At the PBE level, LuScO3 [R3c] shows an E_f of -3.49 eV atom⁻¹. According to PBE, As [Cmmm] has a magnetic moment per atom of 0.00 μB per atom. According to PBE, SrZn2As2 [P-3m1] has a magnetic moment per atom of 0.00 μB per atom. According to r2SCAN, CaCl2FRb [P4/mmm] has an E_f of -2.96 eV atom⁻¹. At the r²SCAN+rVV10 level, spinel MgSe4Y2 (remark: the crystal is unstable) shows a ΔE for loss of solid elemental Se of 2.19 eV per Se atom. At the r2SCAN level, ScTiO3 [R-3] (remark: the magnetic order is undecided) shows a magnetic moment per atom of 0.20 μB per atom. At the PBE level, Ho3Ta2B10 [C2/m] shows a shear modulus μ of 211 GPa and a Young's modulus E of 480 GPa. According to r2SCAN, C9Mo2Ta3Zr6 [I4mm] (without spin polarization) has an E_f of -0.79 eV atom⁻¹. At the r2SCAN level, AlHfLu2Re5 [R-3m] shows a mean atomic volume of 17.5 Å3/atom. At the r²SCAN+rVV10 level, CdH2O2 [Cmc21] shows a magnetic moment per atom of 0.00 μB per atom. At the r²SCAN+D4 level, F5O4P3 [Cm] shows an E_f of -2.39 eV atom⁻¹. At the r2SCAN level, perovskite PbRuO3 [Pnma] shows a max. atomic moment of 1.11 μ_B, a μ_0M of 0.38 T, a magnitude of the spin polarisation of the Fermi-level density of states of 97 % and a min(E_non-FM) − E_FM of 19 meV per magnetic atom. According to G0W0 with spin-orbit coupling, As3Ca3Ga [Pnma] has a calculated bandgap of 1.26 eV. According to r²SCAN+D4, ordered PSe0.5S0.5 [C2/c] has a calculated minimum direct band gap of 1.84 eV. At the r2SCAN level, KNaSrSn [F-43m] shows a crystal density of 3.36 g/cm3, an energy relative to the most stable decomposition products of 37 meV atom⁻¹ and an atomization energy per atom of 2.12 eV atom⁻¹. According to r2SCAN, AgLuMg3S5 [Cm] has an optical dielectric constant calculated with r2SCAN of 5.89. According to HSE06, Ca2Y2S5 [Amm2] has a calculated minimum direct band gap of 1.39 eV. According to r2SCAN, F4Hg [Cmce] has an E_f of -1.06 eV atom⁻¹. According to PBEsol+DMFT at 600 K with a fixed double counting, ScMnGe [P-62m] has a magnetic-ion share of the DMFT DOS at the gap edge where that share is smaller (0 if gapless or if a wide band sets the gap) of 0.0 % and a mean persistent Mn moment (DMFT) of 3.1 μ_B. At the r²SCANh level, CdLi2O4Ti [I-42m] shows a mean atomic volume of 11.8 Å3/atom. At the r²SCAN+rVV10 level, NiAs-type MgPo [P63/mmc] shows a calculated bandgap of 0.92 eV. At the r2SCAN level, CrO6ReSr2 [I4/m] shows a mean atomic volume of 11.9 Å3/atom. According to HSE06, Li2MnO4Si [P1] has an electronic band gap at the HSE06 level of 4.73 eV. According to r²SCAN+U, CoNa2O3 [Cmc21] has a crystal density of 3.02 g/cm3 and an energy relative to the most stable decomposition products of 63 meV atom⁻¹. At the PBE level, Cs3CoCl5 [I4/mcm] shows a calculated bandgap of 1.12 eV. According to r2SCAN, TiFeH6 [F-43m] has a mean atomic volume of 6.4 Å3/atom. At the r²SCANh level, BO3Tl [C2/c] shows an E_f of -1.63 eV atom⁻¹. According to PBE, TaRe2P2 [P63/mmc] has a mean atomic volume of 14.8 Å3/atom. According to r²SCAN+D4, ordered PBr0.5Cl3.5 [Cm] has a calculated minimum direct band gap of 2.49 eV. At the r2SCAN level, TaVW2 [F-43m] shows a magnetic moment per atom of 0.00 μB per atom. At the r2SCAN level, As4Ru3Sn3 [Im-3m] shows an E_f of -0.18 eV atom⁻¹. At the HSE06 level, H2KLaN2 [I4/mcm] shows a calculated minimum direct band gap of 3.30 eV, a crystal density of 3.52 g/cm3 and an energy relative to the most stable decomposition products of 133 meV atom⁻¹.